Calculated properties

When the reaction of adsorbed hfac with adsorbed CH₃OH to give adsorbed Hhfac and adsorbed CH₃O on Rh(100) (Hhfac: hexafluoroacetylacetone (enol), hfac: hexafluoroacetylacetonate) is calculated with rev-vdW-DF2 (remark: this method missed its lab check; a lower minimum lies just before the saddle; the top lies below the separated reactants or products), the reaction barrier referenced to the separately adsorbed reactants is -0.07 eV.
We ran r²SCAN+rVV10 on the reaction SbH* → Sb* + H* (decomposition of an adsorbed fragment; the group's H moves to a surface Ge atom that is bonded to its site) bridging neighbouring atoms of two dimers in one row (Ge and Ge) on otherwise adsorbate-free Si(001)(2×1) whose topmost atomic layer is Ge (in-plane supercell area of 2.36 nm²) (remark: not checked against measurements) and found that its reaction energy (to the product, at the best site found) is -0.84 eV.
When V_Si-Liᵢ in Si (charge +1, spin 1, about C3v symmetry, nucleus: Si with 4 Si at 2.35 to 2.39 Å, 6.68 Å from the atom with the most spin, mean of 3 alike) is calculated with r²SCAN on HSE06 geometries, the net spin within the atom's Voronoi cell is -0.011 electrons.
When Si diffusion along the Σ3 (111)[1-10] symmetric tilt grain boundary in fcc Al is calculated with r2SCAN (remark: this method missed its lab check), the ΔE for moving the solute from its most stable bulk Al site to the segregation site (negative = downhill) is -0.03 eV.
We ran LAK on r²SCAN geometries on an O atom (bonded to 3 In and 1 Ga; 3.86 Å from the defect) at interstitial H (charge -1; as a hydroxyl; nearest metals Ga at 2.4 Å, In at 2.6 Å, Ga at 2.7 Å, Ga at 2.8 Å and Ga at 3.1 Å) in indium gallium oxide (amorphous, 1 In per 2 Ga) (remark: such values missed their lab check; a learned potential made the glass; metals trap two of the electrons, and in HSE06 such forms are almost never as stable as charge +1; includes a lasting rearrangement of the glass) and found that its ¹⁷O quadrupolar coupling constant C_Q is 3.09 MHz.
We ran r2SCAN on InAlP₂ (P-4m2) doped with magnesium to 6.8×10²⁰ cm⁻³ (6.25% of the indium sites) (ordered alloy supercell, periodic charge-neutral doping, pristine r2SCAN lattice constants, SOC not included) (remark: not checked against measurements) and found that its impurity scattering potential for holes (rms matrix element times cell volume) at q = 0.55 Å⁻¹ and 0.19 eV from the valence band edge is 31 eV Å³.
We ran optB88-vdW//rev-vdW-DF2 on the decomposition of MoOBr₄* into MoBr₄* and O* over the Mo/Si-terminated (110) facet of MoSi₂ in its tetragonal phase (remark: the same calculation in rev-vdW-DF2 missed its lab check) and found that its activation barrier relative to the adsorbed reactant is 0.70 eV and its transition-state energy referenced to the vapour-phase reactant is -4.82 eV.
When P_Si-V_Zr in ZrSiO₄ (I4₁/amd, tetragonal) (most stable geometry for each charge state) is calculated with HSE06 (remark: not checked against measurements), the P_min (q = -3, EF at VBM), lowest principal value of the elastic dipole tensor Pij (P > 0 for expansion) is 10.4 eV, the intermediate principal value of the elastic dipole tensor (positive = expansive) for charge state -3, Fermi level at the VBM is 14.3 eV and the highest elastic dipole principal value for the defect with charge -3, Fermi level at the top of the valence band (expansion positive) is 14.4 eV.
We ran transition-state theory with Eckart tunneling on PW6B95-D3(BJ)//ωB97X-D3(BJ) on SiCl₃OH + H₂O → SiCl₂(OH)₂ + HCl (gas-phase protonolysis) (remark: the same calculation in ωB97M-V missed its lab check on rates; part of the path wasn't followed, so the barrier may be higher) and found that its common logarithm of the high-pressure limiting rate coefficient in cm³ molecule⁻¹ s⁻¹ at 100 °C is -24.0, its common logarithm of the high-pressure limiting rate coefficient in cm³ molecule⁻¹ s⁻¹ at 200 °C is -21.9, its common logarithm of the high-pressure limiting rate coefficient in cm³ molecule⁻¹ s⁻¹ at 300 °C is -20.5 and its common logarithm of the high-pressure limiting rate coefficient in cm³ molecule⁻¹ s⁻¹ at 400 °C is -19.6.
We ran r²SCAN on r²SCAN+rVV10 geometries on a surface Ti atom (bonded to H and 5 O; 0.7 Å below the adsorbate-free surface's top heavy atom) beside the adsorbed product of the step SiH3* → SiH2* + H* (earlier: SiH3(NiPr2) dissociates at its bond to NiPr2) on pristine (101) facet of anatase TiO₂ (adsorbate coverage of 0.86 per nm²) (remark: the product may have lower forms) and found that its Ti Bader charge (ground state) is 2.19 e.
When Pb_Ga defect in a free-standing GaS monolayer is calculated with rev-vdW-DF2 (remark: a lower bound, as the guest's own compounds aren't counted; not checked against measurements), the E^f(q = 0) at the Ga-rich limit, Pb chemical potential set by bulk fcc Pb is 2.11 eV and the E^f(q = 0) at the S-rich limit, Pb chemical potential set by bulk fcc Pb is 0.83 eV.
We ran TASK on r²SCAN geometries on Zn-substituted 4H-SiC (P63mc, 2.78% of Si atoms replaced, dopant density 1.3×10²¹ cm⁻³) (ordered array of neutral impurities on hexagonal (h) sites, 4 nearest-neighbor C, pure host's r2SCAN lattice, local symmetry 3m, spin-orbit coupling neglected) (remark: not checked against measurements; another form is close in energy, and other methods may prefer it; its carriers are neither clearly free nor bound) and found that its host-core-aligned shift of the conduction band minimum (CBM) with doping is 0.135 eV, its CBM spectral weight is 97 %, its zinc character of the conduction band edge is 0.9 % and its minority-minus-majority spin splitting of the conduction band minimum (CBM) is 0.021 eV.